Simulation summary

Task: estimate the r2SCAN result for Ga diffusion via vacancies in molybdenum phosphide (MoP) [#187] (on P's site, paired with a vacancy of P, rich limits set by the pure elements or spontaneous vacancies, ignoring other compounds) (remark: this method missed its lab check; diffusion in real samples may be far faster).
Answer: activation energy of diffusion with equilibrium vacancies (Mo-rich) 3.75 eV and activation energy of diffusion with equilibrium vacancies (P-rich) 5.16 eV

Q: What does DD-RSH-CAM give for Rh on Y's site in YAl3N4 [Cm] (an ordered alloy)?
A: The distance from the Rh atom to its nearest neighbour, N (charge +4) is 1.83 Å, the displacement of the Rh atom from the lattice site (charge +4) is 0.45 Å, the distance from the Rh atom to its nearest neighbour, N (charge +2) is 1.86 Å, the displacement of the Rh atom from the lattice site (charge +2) is 0.02 Å, the distance from the Rh atom to its nearest neighbour, N (charge +1) is 1.92 Å and the displacement of the Rh atom from the lattice site (charge +1) is 0.05 Å.

Q: What does r2SCAN give for an O atom (bonded to 1 In, 1 Ga and 3 Zn; 3.64 Å from the defect) at interstitial H (charge -1; as a hydroxyl; nearest metals Zn at 2.3 Å, Zn at 2.4 Å, Zn at 2.6 Å, Ga at 2.8 Å and Ga at 3.5 Å) in non-crystalline In–Ga–Zn oxide with [In]:[Ga]:[Zn] = 1:2:1 (remark: not checked against measurements; a learned potential made the glass; metals trap two of the electrons, and in HSE06 such forms are almost never as stable as charge +1; includes a lasting rearrangement of the glass; without the cell's charged background, about 0.2 eV higher per unit of positive charge; with the core hole its sign may differ)?
A: The initial-state O 1s binding-energy shift (relative to its element's mean in the defect-free film) is -0.04 eV and the initial-state O 1s binding-energy shift (relative to the same atom without the defect) is -0.27 eV.

Task: estimate the harmonic transition-state theory on RPBE//rev-vdW-DF2 result for the reaction Ti(CH3)Cl3* → Ti(CH2)Cl3* + H* on Al-terminated Al3Ti(110) precovered with 10.0 Cl per nm² (1.4 nm² cell) (remark: the layer has a lower arrangement that the search missed; the surface itself rearranges; the layer rearranges into a higher form than its reference, and a lower one may exist; may include a further rebuilding of the surface; a lower path may have been missed; may be too fast, as any rise to the separated fragments isn't counted).
Answer: log10 of the reaction probability per collision from the gas (300 °C, if the layer doesn't block it) -32.7

Q: What does harmonic transition-state theory on optB88-vdW//rev-vdW-DF2 give for bond cleavage in SiCl4* yielding SiCl3* and Cl* on the Co/Si-terminated (100) facet of CoSi decorated with Si adatoms at 13.7 nm⁻² (1.17 nm² cell) (remark: the same calculation in rev-vdW-DF2 missed its lab check on clean surfaces' barriers; the saddle is mainly another motion than the bond's breaking; may be too fast, as any rise to the separated fragments isn't counted)?
A: The log10 of the forward rate constant in s⁻¹ (200 °C) is 6.1, the log10 of the forward rate constant in s⁻¹ (300 °C) is 7.2, the log10 of the forward rate constant in s⁻¹ (400 °C) is 7.9 and the log10 of the reaction probability per collision from the gas (300 °C) is -4.1.

Q: What does r²SCAN+rVV10//rev-vdW-DF2 give for Al(N(CH3)2)2(Cp)* → Al(N(CH3)2)2* + (Cp)* on the Al/Ru-terminated RuAl(110) surface (remark: the same calculation in rev-vdW-DF2 missed its lab check; an adsorbate's ring lies on the surface, and has nearly left its metal; the slab's lower magnetic state isn't used)?
A: The activation barrier from the adsorbed reactant is 0.72 eV.

Task: estimate the LC-ωPBE-D3(BJ)/SMD//B3LYP-D4 result for the Si–N bond-breaking reaction between OH⁻ and SiF2-NH in the Si3N4 model ring SiF2NH(SiH2NH) under aqueous conditions (3 further explicit waters, etchant at 1 mol/L, associative path) (remark: this method missed its lab check).
Answer: Gibbs energy of the reactant complex relative to the separated reactants (25 °C) 40.1 kJ/mol, Gibbs energy of the first transition state relative to the separated reactants (Si-O forms and H transfer, 25 °C) 42.8 kJ/mol, Gibbs energy of the intermediate relative to the separated reactants (adduct, 25 °C) -49.9 kJ/mol, Gibbs energy of the second transition state relative to the separated reactants (Si-N breaks and 2 H transfers, 25 °C) -45.4 kJ/mol and Gibbs energy of the product complex relative to the separated reactants (25 °C) -151.9 kJ/mol

Task: estimate the r2SCAN result for S at a vacancy trap on the Ta sublattice of tantalum monocarbide (TaC) [#225] (S next to 5 Ta and 6 C, host C displaced off the lattice sites).
Answer: shortest S-Ta distance 2.43 Å, shortest S-C distance 2.79 Å, distance of S from the nearest ideal C site (a vacated one) 0.13 Å and distance of S from the nearest vacated Ta site 2.1 Å

Q: What does transition-state theory on r²SCAN+rVV10 give for a single Mn adatom on graphene under 1.5% of biaxial tension (remark: this method missed its lab check on barriers; only a scale, as the barrier is under 3 kT)?
A: The rate per path of hopping in the easiest direction (250 °C) is 2.2e+11 s⁻¹ and the rate per path of hopping in the easiest direction (400 °C) is 4.1e+11 s⁻¹.

Task: estimate the r2SCAN result for an In atom (neighbours O at 2.07, 2.08, 2.09, 2.24 and 2.25 Å; nearest metal Zn at 3.13 Å; 4.28 Å from the defect) at an O vacancy holding one H (charge 0; as H on metal; the missing O was bonded to 2 In and 2 Zn; nearest metals In at 2.0 Å, Zn at 2.2 Å, Zn at 2.2 Å, In at 2.2 Å and Ga at 2.7 Å) in amorphous InGaZnO4 of low density (5.24 g/cm³) (remark: not checked against measurements; a learned potential made the glass; it may ionize in a larger cell; this method's Ga and In couplings were 30 to 70% too small in two measured radicals; the isotropic part lacks core polarization; this form is never the stable one in HSE06).
Answer: isotropic ¹¹⁵In hyperfine coupling 182 MHz, principal ¹¹⁵In hyperfine value (smallest in size) 177 MHz, principal ¹¹⁵In hyperfine value (middle in size) 178 MHz and principal ¹¹⁵In hyperfine value (largest in size) 192 MHz

Q: What does r2SCAN give for Al on Si's site with added H near the interface of SiO2 on the polar faces of 4H-SiC (3.2 Å into the 4H-SiC from interface 1, the Si face, (0001), of 4H-SiC against SiO2) (remark: one site in one model; not checked against measurements)?
A: The binding energy (positive if bound) relative to a free H atom (Fermi level at the VBM of 4H-SiC) is 2.74 eV, the binding energy (positive if bound) relative to a free H atom (Fermi level at mid-gap of 4H-SiC) is 1.44 eV and the binding energy (positive if bound) relative to a free H atom (Fermi level at the CBM of 4H-SiC) is 0.14 eV.

Q: What does binary-encounter-Bethe (BEB) theory on G0W0 levels//ωB97X-D3(BJ) give for gaseous GeCl3(NCO) (name: trichloro(isocyanato)germane) (remark: not checked against measurements)?
A: The total electron-impact ionization cross section at 100 eV is 16.3 Å², the total electron-impact ionization cross section at 200 eV is 12.9 Å², the total electron-impact ionization cross section at 500 eV is 7.58 Å² and the total electron-impact ionization cross section at 1000 eV is 4.59 Å².

Q: What does DD-RSH-CAM give for Sc on In's site in InAl3As4 [P-43m] (an ordered alloy)?
A: The only stable charge is 0.00 e.

Q: What does PBEsol on HSE06 geometries give for vanadium (V, which isn't a vacancy) on Si's site next to a vacancy of C in 4H-SiC [P63mc] (4H polytype, charge +1, spin 1, on the hexagonal site of C and the hexagonal site of Si, about C3v symmetry, nucleus: Si with 3 C at 1.86 Å, 2.95 Å from the atom with the most spin, mean of 3 alike)?
A: The net spin on the atom (in its Voronoi cell) is 0.070 electrons.

Q: What does rev-vdW-DF2 give for adsorbed OH on Mo(321) with preadsorbed I at 6.3 atoms/nm² (1.11 nm² cell)?
A: The shortest bond from adsorbate O to surface Mo is 2.06 Å and the O-H bond length within the adsorbate is 0.97 Å.

Q: What does ωB97M-V/C-PCM//B3LYP-D4 give for the aqueous cleavage of the Si-O bond of SiF-O at a bridgehead of the cage Si(OSiH2O)3SiH (a cluster model of SiO2) by HF2⁻ (3 further explicit waters, etchant at 1 mol/L, associative path) (remark: this method missed its lab check; the change with temperature is unreliable)?
A: The log10 of the Eyring rate per bond in s⁻¹ (80 °C, 1 mol/L of etchant) is 4.0.

Task: estimate the r2SCAN result for a free-standing 1.94 nm thick (001) film of Al3Zr [I4/mmm] (D023 structure, 13 atomic layers, both faces Al-terminated and cut 2.14 Å above the next Al/Zr layer, 300 K, current along [010], by projection on atomic spheres).
Answer: share of the ballistic conductance (layer 7 from the top, Al) 2.9 %

Task: estimate the LDA result for wurtzite Zn0.67Mg0.33O with Ce on 2.08% of the cation sites and compensating vacancies on 2.08% of the cation sites (stress-free, one quasi-random Zn30Mg16CeO48 cell, uniform polarization reversal through the layered hexagonal structure) (remark: not checked against measurements; probably an upper bound).
Answer: switching barrier 57.4 meV per formula unit

Task: estimate the HSE06 result for an O atom (bonded to 2 Si at 1.64 to 1.65 Å with an angle of 142°; 2.0 Å from the defect's centre; at the Si/SiO2 interface at the channel's upper face) at a Si dangling bond (backed by two Si and one O) with added F (charge 0; 0.2 Å into the amorphous SiO2 from the Si/SiO2 interface at the channel's upper face) in a stack of HfO2/nitrided SiO2 on Si(001) (remark: one small model of the interface).
Answer: intrinsic-atomic-orbital (IAO) charge of O (ground state) -0.89 e

Task: estimate the HSE06 result for a Si vacancy with added H near the interface of HfO2/SiO2 on Si0.75Ge0.25(001) strained to Si (3.1 Å into the Si0.75Ge0.25 from interface 1, the upper (001) face of Si0.75Ge0.25 against SiO2) (remark: one site in one model; shallow levels aren't counted).
Answer: stable charge with the Fermi level at the VBM of Si0.75Ge0.25 0.00 e and stable charge with the Fermi level at the CBM of Si0.75Ge0.25 -1 e

Task: estimate the LAK on r²SCAN geometries result for an In atom (bonded to 6 O; 3.97 Å from the defect) at interstitial H (charge -1; as H on metal; nearest metals Ga at 1.8 Å, In at 1.9 Å, Zn at 3.0 Å, In at 3.4 Å and In at 3.4 Å) in amorphous In-Ga-Zn oxide (In:Ga:Zn = 3:1:1) (remark: such values missed their lab check, which had only other elements; a learned potential made the glass; usually not the lowest form at this charge).
Answer: quadrupole coupling C_Q of ¹¹⁵In 116 MHz

Q: What does CCSD(T)//ωB97X-D3(BJ) give for the gas-phase dissociative ionization e⁻ + GeMe3(OSiH3) → GeMe3 + SiH3O⁺ (rearranged) + 2 e⁻ (remark: not checked against measurements)?
A: The thermochemical threshold energy at 0 K is 11.11 eV.

Q: What does HSE06 give for Co in an interstitial position (Co_i) in silicon (Si) (charge 0, spin 1/2, about D3d symmetry, nucleus: Si with 4 Si at 2.36 Å, 5.88 Å from the atom with the most spin, mean of 2 alike) (remark: not HSE06's ground state; the isotropic part lacks core polarization)?
A: The principal ²⁹Si hyperfine value (smallest in size) is -0.90 MHz, the principal ²⁹Si hyperfine value (middle in size) is -0.90 MHz and the principal ²⁹Si hyperfine value (largest in size) is -1.99 MHz.

Task: estimate the RPBE on r²SCAN geometries result for Au substituting for O (AuO) in iridium dioxide (IrO2) [#136] (remark: not checked against measurements).
Answer: solution energy (against bulk Au and O2) 6.38 eV

Q: What does PBEsol give for cadmium telluride (CdTe) [#216] (in compression along [100], other stresses relaxed)?
A: The true compressive stress (at 12% compressive strain) is 1.94 GPa, the true compressive stress (at 14% compressive strain) is 2.10 GPa, the true compressive stress (at 16% compressive strain) is 2.20 GPa, the true compressive stress (at 18% compressive strain) is 2.31 GPa, the true compressive stress (at 20% compressive strain) is 2.38 GPa and the true compressive stress (at 22% compressive strain) is 2.46 GPa.

Q: What does HSE06 give for Mo substituting for Ga (MoGa) in monoclinic gallium(III) oxide (charge +1, spin 1, on the Ga site with 6 O at a mean 2.00 Å, about C1 symmetry, nucleus: Ga with 4 O at 1.83 to 1.85 Å, 3.38 Å from the atom with the most spin)?
A: The quadrupole coupling eQVzz/h of ⁶⁹Ga is 15.1 MHz, the field-gradient asymmetry η is 0.39, the net spin on the atom (in its Voronoi cell) is 0.006 electrons, the net s spin on the atom (in its PAW sphere) is 0.003 electrons, the net p spin on the atom (in its PAW sphere) is 0.003 electrons and the net d spin on the atom (in its PAW sphere) is 0.001 electrons.

Task: estimate the r2SCAN result for an In atom (with a share of the trapped electrons; neighbours O at 2.25, 2.26, 2.26 and 2.36 Å; nearest metal Zn at 3.04 Å; 1.9 Å from the defect) at an O vacancy with one H 2.6 Å away (charge -1; as H on metal; the missing O was bonded to 3 In; the metals nearest to the vacant site are In at 1.9 Å, In at 2.2 Å, In at 2.3 Å, In at 2.9 Å and Zn at 3.2 Å) in amorphous In-Ga-Zn oxide (In:Ga:Zn = 10:1:1) (remark: a learned potential made the glass; it may ionize in a larger cell; metals trap two of the electrons, and in HSE06 such forms are almost never as stable as charge +1).
Answer: gain of s electrons in the atom's sphere (relative to the same atom without the defect) 0.15

Q: What does rev-vdW-DF2 give for an ordered monolayer of the carboxylic acid C13H23F3O2 (R-COOH → RCOO* + ½ H2, R = 12,12,12-trifluorododecyl) on clean Pt(111) (remark: not checked against measurements; a small difference, which magnifies errors)?
A: The reaction energy per added molecule (on going from 3.75 to 4.28 per nm², negative if favourable) is -1.0 eV and the reaction energy per added molecule (on going from 4.28 to 5.00 per nm², negative if favourable) is -0.8 eV.

Q: What does HSE06 give for Fe substituting for Ga neighboring P substituting for N (FeGa–PN) in gallium(III) nitride (GaN) (charge +1, spin 2, about C3v symmetry, nucleus: Ga with 4 N at 1.94 to 1.96 Å, 3.24 Å from the atom with the most spin, mean of 6 alike) (remark: may be spin-contaminated; the isotropic part lacks core polarization)?
A: The principal ⁶⁹Ga hyperfine value (smallest in size) is 8.35 MHz, the principal ⁶⁹Ga hyperfine value (middle in size) is 9.12 MHz and the principal ⁶⁹Ga hyperfine value (largest in size) is 13.2 MHz.

Task: estimate the rev-vdW-DF2 result for Sc(Me-amd)Cp2 adsorbed on Al/Sc-terminated Al3Sc(111) precovered with 3.4 C2H5 per nm² (2.03 nm² cell, Me-amd: N,N'-dimethylacetamidinate).
Answer: longest Sc-N bond length within the adsorbate 2.20 Å, longest C-N bond length within the adsorbate 1.45 Å, longest Sc-C bond length within the adsorbate 2.60 Å and longest C-C bond length within the adsorbate 1.51 Å

Task: estimate the r2SCAN result for a Zn atom (neighbours O at 1.88, 1.89 and 1.95 Å; nearest metal In at 2.95 Å; 2.12 Å from the defect) at an O vacancy (charge +2; the missing O was bonded to 1 Ga and 3 Zn; nearest metals Zn at 2.1 Å, Zn at 2.3 Å, Ga at 2.9 Å, Zn at 2.9 Å and Zn at 3.4 Å) in non-crystalline In–Ga–Zn oxide with [In]:[Ga]:[Zn] = 1:1:2 (remark: such values missed their lab check; a learned potential made the glass).
Answer: quadrupole coupling C_Q of ⁶⁷Zn 49.5 MHz and field-gradient asymmetry η 0.42

Task: estimate the ωB97M-V/SMD//B3LYP-D4 result for the oxidation of the germanium model compound Ge(OH)2F–GeH3 at its Ge–Ge bond with AcOOH in water (3 further explicit waters, etchant at 1 mol/L, multistep oxidation) (remark: this method missed its lab check; probably too high, as this functional overestimates saddles with a long O-O bond; ωB97M-V's barriers for Ge and SiGe are far above those from measured etch rates).
Answer: Gibbs energy barrier at 25 °C (largest rise from the reactants or any minimum reached first) 108.5 kJ/mol, log10 of the Eyring rate per bond in s⁻¹ (25 °C, 1 mol/L of etchant) -6.2 and log10 of the second-order Eyring rate constant per bond in L mol⁻¹ s⁻¹ (25 °C, dilute limit) -6.2